Calculated properties

La6 O2 Sn3 [Cmmm] | r²SCAN+rVV10 | volume 30.1 Å³ per atom